First-principles data

Ba₆ZrS₈ [Fm-3m]; diffusion Monte Carlo on cohesion (with LDA's fixed nodes, against r2SCAN); change in cohesive energy on going from DFT to diffusion QMC -0.05 eV/atom
chalcopyrite-type LiPN₂; diffusion Monte Carlo on cohesion (with LDA's fixed nodes, against r2SCAN+rVV10); change in cohesive energy on going from DFT to diffusion QMC -0.08 eV/atom
K3B6O10Br [R3m]; diffusion Monte Carlo on cohesion (with LDA's fixed nodes, against r2SCAN+rVV10); change in cohesive energy on going from DFT to diffusion QMC -0.12 eV/atom
C₄H₂O₃Cl₂ [P-1]; diffusion Monte Carlo on cohesion (with LDA's fixed nodes, against r2SCAN+rVV10); change in cohesive energy on going from DFT to diffusion QMC -0.06 eV/atom
SbAsSe₃ [Pnma]; diffusion Monte Carlo on cohesion (with LDA's fixed nodes, against r2SCAN+rVV10); change in cohesive energy on going from DFT to diffusion QMC -0.23 eV/atom
Cs₂NaAl₃F₁₂ [R-3m]; diffusion Monte Carlo on cohesion (with LDA's fixed nodes, against r2SCAN); change in cohesive energy on going from DFT to diffusion QMC 0.05 eV/atom
Ca₃Zr₂O₇ [Cmcm]; diffusion Monte Carlo on cohesion (with LDA's fixed nodes, against r2SCAN); change in cohesive energy on going from DFT to diffusion QMC 0.00 eV/atom
SrCa(CO3)2 [Pmc21]; diffusion Monte Carlo on cohesion (with LDA's fixed nodes, against r2SCAN+rVV10); change in cohesive energy on going from DFT to diffusion QMC -0.19 eV/atom
La₃YO₆ [R-3]; diffusion Monte Carlo on cohesion (with LDA's fixed nodes, against r2SCAN); change in cohesive energy on going from DFT to diffusion QMC 0.21 eV/atom
KSCN [Pbcm]; diffusion Monte Carlo on cohesion (with LDA's fixed nodes, against r2SCAN); change in cohesive energy on going from DFT to diffusion QMC -0.03 eV/atom
Sc₂OSe₂ [C2/m]; diffusion Monte Carlo on cohesion (with LDA's fixed nodes, against r2SCAN); change in cohesive energy on going from DFT to diffusion QMC -0.09 eV/atom
KBePO₄ [Pna2₁]; diffusion Monte Carlo on cohesion (with LDA's fixed nodes, against r2SCAN); change in cohesive energy on going from DFT to diffusion QMC -0.06 eV/atom
Zr2N2Se [P63/mmc]; diffusion Monte Carlo on cohesion (with LDA's fixed nodes, against r2SCAN); change in cohesive energy on going from DFT to diffusion QMC 0.11 eV/atom
walstromite (BaCa₂Si₃O₉); diffusion Monte Carlo on cohesion (with LDA's fixed nodes, against r2SCAN+rVV10); change in cohesive energy on going from DFT to diffusion QMC -0.13 eV/atom
matlockite-type BaBrF; diffusion Monte Carlo on cohesion (with LDA's fixed nodes, against r2SCAN); change in cohesive energy on going from DFT to diffusion QMC 0.02 eV/atom
RbOH [Cmc2₁]; diffusion Monte Carlo on cohesion (with LDA's fixed nodes, against r2SCAN); change in cohesive energy on going from DFT to diffusion QMC 0.02 eV/atom
K₂Na₄Be₂O₅ [P4₂/mnm]; diffusion Monte Carlo on cohesion (with LDA's fixed nodes, against r2SCAN); change in cohesive energy on going from DFT to diffusion QMC -0.04 eV/atom
Mg2B2O5 [P-1]; diffusion Monte Carlo on cohesion (with LDA's fixed nodes, against r2SCAN); change in cohesive energy on going from DFT to diffusion QMC -0.03 eV/atom
Y₂S₃ [R-3c]; diffusion Monte Carlo on cohesion (with LDA's fixed nodes, against r2SCAN); change in cohesive energy on going from DFT to diffusion QMC 0.09 eV/atom
AlSb₂Se₂Cl₄ [P-1]; diffusion Monte Carlo on cohesion (with LDA's fixed nodes, against r2SCAN); change in cohesive energy on going from DFT to diffusion QMC 0.04 eV/atom
Sc₂Se₃ [Fddd]; diffusion Monte Carlo on cohesion (with LDA's fixed nodes, against r2SCAN); change in cohesive energy on going from DFT to diffusion QMC -0.07 eV/atom
H6SiC3ONF5 [Pnma]; diffusion Monte Carlo on cohesion (with LDA's fixed nodes, against r2SCAN); change in cohesive energy on going from DFT to diffusion QMC 0.00 eV/atom
LiTeO₂Br [P2₁/m]; diffusion Monte Carlo on cohesion (with LDA's fixed nodes, against r2SCAN); change in cohesive energy on going from DFT to diffusion QMC -0.09 eV/atom
(SeOF₃)(PF₆) [Pnma]; diffusion Monte Carlo on cohesion (with LDA's fixed nodes, against r2SCAN+rVV10); change in cohesive energy on going from DFT to diffusion QMC -0.20 eV/atom
berlinite (AlPO₄); diffusion Monte Carlo on cohesion (with LDA's fixed nodes, against r2SCAN); change in cohesive energy on going from DFT to diffusion QMC -0.02 eV/atom
Ca4N2BrF [R-3m]; diffusion Monte Carlo on cohesion (with LDA's fixed nodes, against r2SCAN); change in cohesive energy on going from DFT to diffusion QMC -0.13 eV/atom
LiAl₅S₈ [F-43m]; diffusion Monte Carlo on cohesion (with LDA's fixed nodes, against r2SCAN); change in cohesive energy on going from DFT to diffusion QMC 0.00 eV/atom
BaTeS₃ [Pnma]; diffusion Monte Carlo on cohesion (with LDA's fixed nodes, against r2SCAN); change in cohesive energy on going from DFT to diffusion QMC -0.04 eV/atom
BaSr2MgO4 [Cmmm]; diffusion Monte Carlo on cohesion (with LDA's fixed nodes, against r2SCAN); change in cohesive energy on going from DFT to diffusion QMC -0.13 eV/atom